formula, symmetry, case, functional, remark, result
diamond cubic Si, Fd-3m, "Se_Si–F_i pair, charge 0, spin 1/2, about Cs symmetry, nucleus: F with 1 Si at 1.62 Å, part of the defect, 3.13 Å from the atom with the most spin", r2SCAN on HSE06 geometries, probably depends on the cell's size; sensitive to the k-mesh; in a test radical the isotropic part was over 25% off the all-electron value, ¹⁹F isotropic hfc constant 22.5 MHz; anisotropic ¹⁹F hyperfine constant b (A∥ = a + 2b) 3.85 MHz
monoclinic ZrO2, P2_1/c, "F_O–N_O pair, charge +1, spin 1/2, on the O site with 3 Zr at a mean 2.09 Å and the O site with 3 Zr at a mean 2.09 Å, about C1 symmetry, nucleus: F with 3 Zr at 2.17 to 2.35 Å, part of the defect, 2.6 Å from the atom with the most spin", r2SCAN on HSE06 geometries, this charge is never the stable one; in a test radical the isotropic part was over 25% off the all-electron value, ¹⁹F isotropic hfc constant -8.87 MHz; anisotropic ¹⁹F hyperfine constant b (A∥ = a + 2b) -2.58 MHz
rutile TiO2, P4_2/mnm, "F_O–F_O pair, charge +1, spin 1/2, about C1 symmetry, nucleus: F with 3 Ti at 2.12 to 2.14 Å, part of the defect, 4.06 Å from the atom with the most spin", r2SCAN on HSE06 geometries, this charge is never the stable one; in a test radical the isotropic part was over 25% off the all-electron value, ¹⁹F isotropic hfc constant 0.01 MHz; anisotropic ¹⁹F hyperfine constant b (A∥ = a + 2b) 0.56 MHz
hexagonal GeO2, -, "F_O–F_O pair, charge +1, spin 1/2, about C1 symmetry, nucleus: F with 1 Ge at 1.72 Å, part of the defect, 3.2 Å from the atom with the most spin", DD-PBE0 on HSE06 geometries, this charge is never the stable one, ¹⁹F isotropic hfc constant 3.66 MHz; anisotropic ¹⁹F hyperfine constant b (A∥ = a + 2b) 1.55 MHz; net spin within the atom's Voronoi cell 0.000 electrons
HfSiO4, I41/amd, "F on O's site next to La on Hf's site, charge -1, spin 1/2, about Cs symmetry, nucleus: F with 1 Si at 1.85 Å, 1 Hf at 2.37 Å and 1 La at 2.42 Å, part of the defect, 1.85 Å from the atom with the most spin", DD-PBE0 on HSE06 geometries, this charge is never the stable one, ¹⁹F isotropic hfc constant -4.86 MHz; anisotropic ¹⁹F hyperfine constant b (A∥ = a + 2b) 1.54 MHz; net spin within the atom's Voronoi cell -0.001 electrons